Relaxed structures from a DFT study of an ordered monolayer of the thiol C4H10S (R-SH → RS* + ½ H2, R = butyl) on bare θ-TaN(0001), ending in Ta

They can include metastable forms, forms that only their symmetry keeps from distorting, and reference structures, such as a clean host or a free molecule. Many lattices were held, and may come from another functional. Learned potentials proposed many of the starting structures, and made any amorphous part.

A slab (8 C, 18 H, 15 N, 2 S and 20 Ta atoms), relaxed in rev-vdW-DF2 with the first 15 atoms held:
63
Lattice="-7.6124 1.465 0 -2.5375 -4.395 0 0 0 36" pbc="T T F"
Ta -5.075 -2.93 1
Ta -7.612 -1.465 1
Ta -2.538 -1.465 1
Ta -5.075 0 1
Ta 0 0 1
N -6.767 -2.93 2.44
N -1.692 -2.93 2.44
N -4.229 -1.465 2.44
N -6.767 0 2.44
N -1.692 0 2.44
Ta -5.075 -2.93 3.88
Ta -7.612 -1.465 3.88
Ta -2.538 -1.465 3.88
Ta -5.075 0 3.88
Ta 0 0 3.88
N -6.764 -2.932 5.337
N -1.694 -2.928 5.328
N -4.231 -1.467 5.335
N -6.764 0 5.329
N -1.694 0.002 5.336
Ta -5.077 -2.933 6.8
Ta -7.612 -1.465 6.772
Ta -2.54 -1.462 6.781
Ta -5.072 0 6.787
Ta 0 0 6.773
N -6.771 -2.931 8.235
N -1.707 -2.915 8.187
N -4.221 -1.466 8.23
N -6.751 -0.005 8.19
N -1.685 -0.008 8.243
Ta -10.091 -2.931 9.647
Ta -7.646 -1.411 9.644
Ta -5.099 -2.905 9.727
Ta -2.545 -1.487 9.672
Ta -5.092 -0.045 9.692
S -6.999 -2.8 11.487
S -1.39 0.22 11.584
H -2.982 -1.714 11.858
H -1.268 -2.048 12.388
C -2.09 -1.319 12.426
H -6.231 -1.177 13.034
C -6.403 -2.259 13.171
H -5.438 -2.755 13.356
C -2.567 -1.082 13.853
H -3.489 -0.477 13.86
H -8.404 -2.103 13.987
C -7.436 -2.573 14.241
H -2.858 -2.074 14.251
H -5.09 0.733 14.262
H -3.889 -3.811 14.514
H -8.155 0.489 14.604
C -1.513 -0.475 14.781
C -6.98 -2.11 15.63
H -6.954 -1.006 15.658
H -5.939 -2.44 15.805
C -1.903 -0.59 16.255
H -2.878 -0.115 16.447
H -8.937 -2.375 16.556
H -1.987 -1.645 16.559
C -7.883 -2.642 16.742
H -5.293 0.652 16.8
H -1.162 -0.11 16.914
H -7.601 -2.238 17.726

A slab (8 C, 18 H, 15 N, 2 S and 20 Ta atoms), relaxed in rev-vdW-DF2 with the first 15 atoms held:
63
Lattice="-7.6124 1.465 0 -2.5375 -4.395 0 0 0 36" pbc="T T F"
Ta -5.075 -2.93 1
Ta -7.612 -1.465 1
Ta -2.538 -1.465 1
Ta -5.075 0 1
Ta 0 0 1
N -6.767 -2.93 2.44
N -1.692 -2.93 2.44
N -4.229 -1.465 2.44
N -6.767 0 2.44
N -1.692 0 2.44
Ta -5.075 -2.93 3.88
Ta -7.612 -1.465 3.88
Ta -2.538 -1.465 3.88
Ta -5.075 0 3.88
Ta 0 0 3.88
N -6.769 -2.927 5.337
N -9.301 -1.467 5.337
N -4.231 -1.463 5.328
N -6.768 -0.003 5.334
N -1.69 0 5.328
Ta -5.076 -2.928 6.774
Ta -7.614 -1.467 6.801
Ta -2.536 -1.466 6.773
Ta -5.076 0.003 6.783
Ta -7.61 1.464 6.784
N -6.761 -2.934 8.247
N -1.695 -2.934 8.23
N -4.238 -1.456 8.189
N -6.757 -0.004 8.223
N -1.688 -0.001 8.187
Ta -2.578 -1.411 9.647
Ta -5.018 -2.936 9.656
Ta -5.081 -0.022 9.656
Ta -7.634 1.425 9.67
Ta -7.624 -1.433 9.756
S -1.894 -2.88 11.425
S -6.467 -2.716 11.596
H -4.217 -0.655 12.35
H -5.742 0.267 12.538
C -4.65 0.299 12.698
C -1.885 -2.815 13.262
H -1.607 -0.688 13.427
H -2.955 -2.809 13.529
H -7.718 -0.156 13.457
H -9.06 -2.302 13.594
C -1.149 -1.613 13.824
C -4.28 0.597 14.146
H -5.718 -3.732 14.242
H -7.203 -2.804 14.443
H -4.382 -1.45 14.838
H -5.911 -0.587 14.936
C -4.824 -0.471 15.101
C -1.182 -1.629 15.359
H -3.737 -3.868 15.693
H -2.222 -1.78 15.7
H -8.229 -1.042 15.725
H -7.186 1.274 15.703
C -0.621 -0.361 15.998
C -4.555 -0.147 16.571
H -3.477 -0.032 16.766
H -5.045 0.798 16.862
H -0.652 -0.42 17.098
H -4.936 -0.939 17.236

A slab (8 C, 18 H, 15 N, 2 S and 20 Ta atoms), relaxed in rev-vdW-DF2 with the first 15 atoms held:
63
Lattice="-7.6124 1.465 0 -2.5375 -4.395 0 0 0 36" pbc="T T F"
Ta -5.075 -2.93 1
Ta -7.612 -1.465 1
Ta -2.538 -1.465 1
Ta -5.075 0 1
Ta 0 0 1
N -6.767 -2.93 2.44
N -1.692 -2.93 2.44
N -4.229 -1.465 2.44
N -6.767 0 2.44
N -1.692 0 2.44
Ta -5.075 -2.93 3.88
Ta -7.612 -1.465 3.88
Ta -2.538 -1.465 3.88
Ta -5.075 0 3.88
Ta 0 0 3.88
N -6.768 -2.929 5.327
N -1.693 -2.933 5.333
N -4.228 -1.466 5.327
N -6.77 0.002 5.335
N -1.688 -0.001 5.336
Ta -5.073 -2.931 6.776
Ta -7.613 -1.463 6.784
Ta -2.534 -1.465 6.782
Ta -5.077 0.002 6.775
Ta -0.002 -0.001 6.801
N -6.77 -2.92 8.191
N -9.294 -1.468 8.219
N -4.224 -1.469 8.186
N -6.759 -0.006 8.237
N -1.701 0.003 8.234
Ta -5.035 0.004 9.64
Ta -5.094 -2.88 9.663
Ta -7.625 -1.509 9.678
Ta -2.573 -1.505 9.661
Ta -2.528 -4.37 9.754
S -1.886 -0.004 11.439
S -6.666 -0.04 11.463
H -7.579 -3.39 12.861
C -5.909 0.378 13.125
C -1.79 0.078 13.288
H -4.765 -1.42 13.372
H -8.542 -0.44 13.415
H -3.451 -3.679 13.485
H -5.235 -3.78 13.605
H -6.656 0.999 13.642
H -2.633 -1.823 13.842
C -1.674 -1.289 13.949
C -5.547 -0.862 13.918
H -6.426 -1.533 13.972
C -5.083 -0.512 15.337
H -4.167 0.103 15.278
C -1.296 -1.16 15.43
H -0.362 -0.575 15.505
H -7.973 -1.658 15.596
H -4.091 -2.414 15.732
H -5.844 0.126 15.823
H -2.063 -0.571 15.964
C -8.714 -1.04 16.128
H -2.042 -3.076 16.167
C -4.828 -1.745 16.202
H -5.755 -2.323 16.348
H -4.446 -1.47 17.198
H -8.364 -0.908 17.163

A slab (4 C, 9 H, 9 N, 1 S and 12 Ta atoms), relaxed in rev-vdW-DF2 with the first 9 atoms held:
35
Lattice="2.5375 4.395 0 -5.0749 0 0 0 0 36" pbc="T T F"
Ta 0 0 1
Ta -2.538 1.465 1
Ta 0 2.93 1
N -1.692 0 2.44
N 0.846 1.465 2.44
N -1.692 2.93 2.44
Ta 0 0 3.88
Ta -2.538 1.465 3.88
Ta 0 2.93 3.88
N -1.692 0 5.332
N 0.846 1.466 5.334
N -1.691 2.93 5.331
Ta 0 0.001 6.783
Ta -2.538 1.467 6.783
Ta 0.001 2.928 6.782
N 0.843 1.47 8.237
N -1.679 2.933 8.204
N 0.837 4.386 8.204
Ta -2.488 1.479 9.671
Ta -0.009 2.946 9.687
Ta 2.5 4.358 9.668
S -4.082 1.193 11.526
H -0.043 3.498 11.835
C 0.21 2.609 12.482
H -0.727 2.207 12.894
H -2.952 3.421 13.024
C 1.195 3.097 13.535
H -2.162 0.684 13.666
H -3.611 2.259 14.203
C 0.626 4.254 14.356
H -0.328 3.942 14.821
H 0.021 0.642 14.987
C -0.944 0.348 15.432
H -1.345 1.219 15.975
H 1.797 3.951 16.173

A slab (4 C, 9 H, 9 N, 1 S and 12 Ta atoms), relaxed in rev-vdW-DF2 with the first 9 atoms held:
35
Lattice="2.5375 4.395 0 -5.0749 0 0 0 0 36" pbc="T T F"
Ta 0 0 1
Ta -2.538 1.465 1
Ta 0 2.93 1
N -1.692 0 2.44
N 0.846 1.465 2.44
N -1.692 2.93 2.44
Ta 0 0 3.88
Ta -2.538 1.465 3.88
Ta 0 2.93 3.88
N -1.692 0 5.332
N -4.228 1.465 5.335
N -1.692 2.93 5.333
Ta -5.073 0 6.783
Ta -2.539 1.465 6.781
Ta 0.002 2.93 6.783
N -1.696 0.012 8.203
N -4.224 1.465 8.238
N -1.694 2.918 8.206
Ta -2.519 1.465 9.686
Ta -0.013 2.978 9.671
Ta -2.55 4.345 9.669
S 0.542 1.457 11.527
H -2.018 1.713 11.83
C -2.913 1.493 12.479
H -2.791 0.484 12.899
H 1.913 3.56 13.005
C -2.983 2.597 13.523
H -0.855 2.859 13.655
H 1.229 2.42 14.19
C -1.698 2.685 14.347
H -1.503 1.708 14.829
H -4.499 0.369 14.938
C -1.749 3.787 15.403
H -0.795 3.873 15.948
H -2.542 3.594 16.145

A slab (4 C, 9 H, 9 N, 1 S and 12 Ta atoms), relaxed in rev-vdW-DF2 with the first 9 atoms held:
35
Lattice="2.5375 4.395 0 -5.0749 0 0 0 0 36" pbc="T T F"
Ta 0 0 1
Ta -2.538 1.465 1
Ta 0 2.93 1
N -1.692 0 2.44
N 0.846 1.465 2.44
N -1.692 2.93 2.44
Ta 0 0 3.88
Ta -2.538 1.465 3.88
Ta 0 2.93 3.88
N 0.846 1.465 5.327
N -1.691 2.931 5.327
N 0.845 4.394 5.33
Ta -2.542 1.463 6.784
Ta 0.002 2.933 6.783
Ta -2.536 4.39 6.782
N 0.843 1.475 8.203
N -1.681 2.929 8.204
N 0.846 4.394 8.215
Ta 0.01 0.02 9.667
Ta -2.521 1.482 9.675
Ta -0.016 2.909 9.696
S -0.976 1.207 11.593
H 0.017 3.555 11.771
C -0.185 2.667 12.453
H 0.785 2.317 12.838
H -2.08 3.483 13.057
C -1.135 3.163 13.536
H -2.869 0.759 13.679
H -1.381 2.32 14.208
C -0.557 4.315 14.358
H 0.41 4.004 14.797
H 0.062 0.693 15.041
C -4.045 0.377 15.464
H -3.632 1.226 16.031
H -1.707 3.956 16.179

A slab (8 C, 18 H, 21 N, 2 S and 28 Ta atoms), relaxed in rev-vdW-DF2 with the first 21 atoms held:
77
Lattice="-10.1499 2.93 0 -2.5375 -4.395 0 0 0 36" pbc="T T F"
Ta -5.075 -2.93 1
Ta -7.612 -1.465 1
Ta -2.538 -1.465 1
Ta -10.15 0 1
Ta -5.075 0 1
Ta 0 0 1
Ta -7.612 1.465 1
N -6.767 -2.93 2.44
N -1.692 -2.93 2.44
N -9.304 -1.465 2.44
N -4.229 -1.465 2.44
N -6.767 0 2.44
N -1.692 0 2.44
N -9.304 1.465 2.44
Ta -5.075 -2.93 3.88
Ta -7.612 -1.465 3.88
Ta -2.538 -1.465 3.88
Ta -10.15 0 3.88
Ta -5.075 0 3.88
Ta 0 0 3.88
Ta -7.612 1.465 3.88
N -6.767 -2.931 5.335
N -1.693 -2.93 5.334
N -9.304 -1.464 5.332
N -4.229 -1.466 5.331
N -6.766 -0.002 5.33
N -1.692 -0.001 5.331
N -9.305 1.465 5.33
Ta -2.539 -4.394 6.784
Ta -5.077 -2.93 6.784
Ta -7.611 -1.468 6.784
Ta -2.537 -1.467 6.784
Ta -10.15 0.003 6.783
Ta -5.075 0 6.784
Ta -7.612 1.467 6.777
N -6.769 -2.933 8.235
N -1.697 -2.926 8.239
N -9.298 -1.467 8.204
N -4.216 -1.463 8.207
N -6.785 0 8.204
N -1.7 -0.008 8.206
N -9.292 1.47 8.196
Ta -7.62 1.451 9.644
Ta -5.033 -2.913 9.668
Ta -7.637 -1.438 9.695
Ta -2.542 -1.45 9.692
Ta -10.086 0.008 9.681
Ta -5.116 -0.036 9.672
Ta -0.029 -0.024 9.679
S -6.644 -3.188 11.517
S -11.661 -0.274 11.532
H -2.527 -0.858 11.769
H -7.97 -1.048 11.963
C -2.276 -1.728 12.449
H -4.191 -2.653 12.645
C -7.542 -1.896 12.567
H -6.815 1.362 12.564
H -1.42 -1.341 13.03
H -6.753 -1.469 13.208
C -8.646 -2.616 13.315
C -3.468 -2.124 13.293
H -3.98 -1.196 13.62
H -9.828 -0.863 13.765
H -5.684 0.907 13.851
H -2.624 -3.908 14.157
H -8.712 1.501 14.24
C -9.409 -1.733 14.303
C -3.127 -2.988 14.504
H -2.569 0.51 14.676
C -7.99 1.875 14.986
H -8.711 -1.332 15.06
H -2.399 -2.462 15.151
C -4.375 -3.352 15.308
H -7.583 1 15.521
H -4.873 -2.448 15.698
H -11.076 -1.906 15.716
H -1.598 0.396 16.167

A slab (8 C, 18 H, 21 N, 2 S and 28 Ta atoms), relaxed in rev-vdW-DF2 with the first 21 atoms held:
77
Lattice="-10.1499 2.93 0 -2.5375 -4.395 0 0 0 36" pbc="T T F"
Ta -5.075 -2.93 1
Ta -7.612 -1.465 1
Ta -2.538 -1.465 1
Ta -10.15 0 1
Ta -5.075 0 1
Ta 0 0 1
Ta -7.612 1.465 1
N -6.767 -2.93 2.44
N -1.692 -2.93 2.44
N -9.304 -1.465 2.44
N -4.229 -1.465 2.44
N -6.767 0 2.44
N -1.692 0 2.44
N -9.304 1.465 2.44
Ta -5.075 -2.93 3.88
Ta -7.612 -1.465 3.88
Ta -2.538 -1.465 3.88
Ta -10.15 0 3.88
Ta -5.075 0 3.88
Ta 0 0 3.88
Ta -7.612 1.465 3.88
N -6.767 -2.931 5.335
N -1.693 -2.93 5.334
N -9.303 -1.464 5.331
N -4.229 -1.466 5.331
N -6.766 -0.002 5.33
N -1.692 -0.001 5.332
N -9.305 1.466 5.33
Ta -2.538 -4.393 6.785
Ta -5.077 -2.93 6.785
Ta -7.611 -1.468 6.783
Ta -2.536 -1.467 6.785
Ta -10.15 0.003 6.783
Ta -5.076 0 6.783
Ta -7.612 1.466 6.776
N -6.769 -2.933 8.235
N -1.696 -2.927 8.239
N -9.296 -1.469 8.203
N -4.217 -1.462 8.207
N -6.786 -0.001 8.204
N -1.699 -0.008 8.207
N -9.292 1.472 8.195
Ta -7.62 1.451 9.643
Ta -5.032 -2.913 9.673
Ta -7.637 -1.44 9.696
Ta -2.542 -1.449 9.685
Ta -10.082 0.006 9.677
Ta -5.115 -0.036 9.67
Ta -0.034 -0.02 9.683
S -6.646 -3.201 11.523
S -11.623 -0.278 11.547
H -7.965 -1.023 11.9
H -2.737 -1.041 11.945
C -7.577 -1.885 12.519
C -2.01 -1.673 12.521
H -6.912 1.474 12.469
H -1.064 -1.12 12.613
H -4.118 -3.413 13.171
C -8.73 -2.559 13.237
H -4.646 -1.739 13.191
H -6.815 -1.457 13.19
H -9.723 -0.699 13.713
C -4.078 -2.489 13.772
H -5.829 0.931 13.764
C -2.634 -2.012 13.87
H -8.892 1.883 14.003
C -9.448 -1.638 14.226
H -2.007 -2.763 14.385
H -2.594 -1.095 14.488
C -8.161 2.092 14.803
H -5.774 -3.053 15.029
H -8.753 -1.361 15.04
C -4.732 -2.708 15.133
H -7.912 1.133 15.288
H -11.187 -1.665 15.556
H -4.188 -3.464 15.725
H -4.744 -1.775 15.723

A slab (8 C, 18 H, 21 N, 2 S and 28 Ta atoms), relaxed in rev-vdW-DF2 with the first 21 atoms held:
77
Lattice="-10.1499 2.93 0 -2.5375 -4.395 0 0 0 36" pbc="T T F"
Ta -5.075 -2.93 1
Ta -7.612 -1.465 1
Ta -2.538 -1.465 1
Ta -10.15 0 1
Ta -5.075 0 1
Ta 0 0 1
Ta -7.612 1.465 1
N -6.767 -2.93 2.44
N -1.692 -2.93 2.44
N -9.304 -1.465 2.44
N -4.229 -1.465 2.44
N -6.767 0 2.44
N -1.692 0 2.44
N -9.304 1.465 2.44
Ta -5.075 -2.93 3.88
Ta -7.612 -1.465 3.88
Ta -2.538 -1.465 3.88
Ta -10.15 0 3.88
Ta -5.075 0 3.88
Ta 0 0 3.88
Ta -7.612 1.465 3.88
N -6.767 -2.93 5.33
N -1.691 -2.929 5.326
N -9.302 -1.467 5.33
N -4.231 -1.466 5.333
N -6.765 -0.001 5.331
N -1.696 0 5.326
N -9.304 1.464 5.329
Ta -5.078 -2.931 6.787
Ta -7.611 -1.464 6.787
Ta -2.542 -1.466 6.782
Ta -10.151 0 6.78
Ta -5.076 -0.002 6.79
Ta -7.609 1.467 6.784
Ta -10.15 2.927 6.774
N -6.776 -2.917 8.216
N -9.293 -1.466 8.211
N -4.23 -1.467 8.226
N -11.843 -0.009 8.191
N -6.771 -0.005 8.219
N -1.68 -0.004 8.194
N -9.309 1.461 8.203
Ta -10.15 2.927 9.646
Ta -5.077 -2.947 9.666
Ta -7.629 -1.461 9.7
Ta -2.463 -1.473 9.683
Ta -10.167 -0.034 9.677
Ta -5.082 0.043 9.692
Ta -7.631 1.45 9.68
S -4.168 -1.472 11.445
S -8.647 0.275 11.594
H -7.388 -2.012 11.768
C -7.76 -1.151 12.428
H -2.213 -3.825 12.648
H -6.857 -0.681 12.847
H -2.161 0.478 12.836
H -9.539 -2.222 12.976
C -4.222 -1.862 13.279
H -10.8 1.328 13.448
C -8.662 -1.775 13.481
C -2.688 -3.889 13.649
C -4.114 -3.346 13.586
H -5.183 -1.446 13.608
H -4.986 0.797 13.602
H -3.402 -1.274 13.719
H -9.05 -0.984 14.15
C -10.277 1.996 14.152
H -2.083 -3.247 14.315
C -7.924 -2.838 14.298
H -9.247 1.624 14.258
H -4.608 -3.51 14.565
H -7.045 -2.38 14.79
H -7.148 0.412 14.899
H -0.619 -1.014 15.139
C -6.272 0.9 15.357
H -5.722 0.138 15.932
H -6.651 1.648 16.072
